aqueous [NbOCl(OH)4]²⁻, distorted octahedral, singlet / B3LYP-D4/C-PCM with no outer waters / highest vibrational wavenumber in the harmonic approximation 3818 cm⁻¹
aqueous [Pb(HPO4)(H2O)3], distorted pyramidal, with the ion at the apex, singlet, ligand bound by 1 phosphoryl O, protonated at phosphoryl O; ligand, in any protonation state: phosphate / B3LYP-D4/C-PCM with no outer waters / highest vibrational wavenumber in the harmonic approximation 3803 cm⁻¹
aqueous [VO(O2)2(H2O)]⁻, roughly pentagonal pyramidal, singlet, ligand bound by 4 O; ligand, in any protonation state: peroxide / B3LYP-D4/C-PCM with no outer waters / highest vibrational wavenumber in the harmonic approximation 3804 cm⁻¹
aqueous-phase [Cu(SO$_{3}$)(H$_{2}$O)]−, linear, singlet, ligand bound by 1 S; ligand, in any protonation state: sulfite / B3LYP-D4/C-PCM with no outer waters / highest vibrational wavenumber in the harmonic approximation 3799 cm⁻¹
aqueous-phase [ZrCl(OH)$_{4}$(H$_{2}$O)]−, geometry: distorted octahedral, multiplicity: 1 / B3LYP-D4/C-PCM with no outer waters / highest vibrational wavenumber in the harmonic approximation 3839 cm⁻¹
aqueous [Ca(C3H2O4)(H2O)7], square antiprismatic, singlet, ligand bound by 1 carboxyl O; ligand, in any protonation state: malonate / B3LYP-D4/C-PCM with no outer waters / highest vibrational wavenumber in the harmonic approximation 3847 cm⁻¹
aqueous [Ca(HPO$_{4}$)(H$_{2}$O)$_{7}$] complex, dodecahedral, singlet, ligand bound by 1 phosphoryl O, protonated at phosphoryl O; ligand, in any protonation state: phosphate / B3LYP-D4/C-PCM with no outer waters / highest vibrational wavenumber in the harmonic approximation 3852 cm⁻¹
aqueous [MoO3F(H2O)]⁻, distorted trigonal bipyramidal, singlet / B3LYP-D4/C-PCM with no outer waters / highest vibrational wavenumber in the harmonic approximation 3840 cm⁻¹
aqueous-phase [CrO$_{3}$(OH)]−, tetrahedrally coordinated, S = 0 state / B3LYP-D4/C-PCM with no outer waters / highest vibrational wavenumber in the harmonic approximation 3746 cm⁻¹
[Cr(NH$_{3}$)$_{2}$(H$_{2}$O)$_{4}$]3+ cation in aqueous media, S = 3/2 state in an octahedral environment / B3LYP-D4/C-PCM with no outer waters / highest vibrational wavenumber in the harmonic approximation 3788 cm⁻¹
aqueous-phase [SnF$_{3}$]−, trigonal pyramid, spin singlet / B3LYP-D4/C-PCM with no outer waters / highest vibrational wavenumber in the harmonic approximation 434 cm⁻¹
aqueous-phase [TiOCl$_{2}$(OH)(H$_{2}$O)$_{2}$]−, geometry: distorted octahedral, multiplicity: 1 / B3LYP-D4/C-PCM with no outer waters / highest vibrational wavenumber in the harmonic approximation 3839 cm⁻¹
C$_{2}$HF$_{3}$O$_{2}$ in water, singlet, protonated at carboxyl O; ligand, in any protonation state: trifluoroacetate / B3LYP-D4/C-PCM with no outer waters / highest vibrational wavenumber in the harmonic approximation 3671 cm⁻¹
aqueous [Ag(C2O4)(H2O)2]⁻, roughly tetrahedral, singlet, ligand bound by 2 carboxyl O; ligand, in any protonation state: oxalate / B3LYP-D4/C-PCM with no outer waters / highest vibrational wavenumber in the harmonic approximation 3844 cm⁻¹
aqueous species Bi(C$_{6}$H$_{4}$O$_{2}$)(H$_{2}$O)$_{3}$⁺, roughly square pyramidal, singlet, ligand bound by 2 phenolic O; ligand, in any protonation state: catecholate / B3LYP-D4/C-PCM with no outer waters / highest vibrational wavenumber in the harmonic approximation 3820 cm⁻¹
aqueous [Zr(C$_{3}$H$_{4}$O$_{3}$)(OH)$_{2}$(H$_{2}$O)$_{3}$] complex, distorted pentagonal bipyramidal, singlet, ligand bound by 1 alcohol O and 1 carboxyl O; ligand, in any protonation state: L-lactate / B3LYP-D4/C-PCM with no outer waters / highest vibrational wavenumber in the harmonic approximation 3827 cm⁻¹
aqueous [CuF4]²⁻, square planar, doublet / B3LYP-D4/C-PCM with no outer waters / highest vibrational wavenumber in the harmonic approximation 452 cm⁻¹
[Ru(NH$_{3}$)$_{2}$(H$_{2}$O)$_{4}$]²⁺ in aqueous solution, oct., spin mult. 1 / B3LYP-D4/C-PCM with no outer waters / highest vibrational wavenumber in the harmonic approximation 3812 cm⁻¹
aqueous [GeCl$_{4}$] complex, tetrahedrally coordinated, S = 0 state / B3LYP-D4/C-PCM with no outer waters / highest vibrational wavenumber in the harmonic approximation 427 cm⁻¹
aqueous [ZrCl$_{4}$(H$_{2}$O)$_{2}$] complex, oct., spin mult. 1 / B3LYP-D4/C-PCM with no outer waters / highest vibrational wavenumber in the harmonic approximation 3809 cm⁻¹
[WO(OH)5]²⁻ in aqueous solution, S = 1/2 state in an octahedral environment / B3LYP-D4/C-PCM with no outer waters / highest vibrational wavenumber in the harmonic approximation 3817 cm⁻¹
aqueous [Sb(C2O4)(OH)2]⁻, seesaw, singlet, ligand bound by 2 carboxyl O; ligand, in any protonation state: oxalate / B3LYP-D4/C-PCM with no outer waters / highest vibrational wavenumber in the harmonic approximation 3765 cm⁻¹
[Bi(OH)(H2O)5]2+ cation in aqueous media, pentagonal pyramidal, singlet / B3LYP-D4/C-PCM with no outer waters / highest vibrational wavenumber in the harmonic approximation 3813 cm⁻¹
aqueous species Al(C$_{4}$H$_{4}$O$_{6}$)(H$_{2}$O)$_{4}$⁺, octahedral, singlet, ligand bound by 1 alcohol O and 1 carboxyl O, protonated at alcohol O and carboxyl O; ligand, in any protonation state: L-tartrate / B3LYP-D4/C-PCM with no outer waters / highest vibrational wavenumber in the harmonic approximation 3812 cm⁻¹